Simulation summary

[PBE] InNi₄Y in F4̄3m, no. 216: E_form = -0.39 eV atom⁻¹
[r²SCAN] Ti4C3S in P63/mmc: crystallographic density Dx = 4.77 g/cm³, energy above the lowest-energy combination of other phases = 11 meV per atom, atomisation energy per atom = 6.76 eV atom⁻¹, N(EF) = 0.20 per eV per atom
[r²SCAN] NaNiSO₄F in C2/c, no. 15: E_form = -1.83 eV atom⁻¹
[PBE force theorem, Monte Carlo] Cr₂TlKSe₄ in P2/m, no. 10, transition: Curie: Curie temperature from the magnetic force theorem = 152 K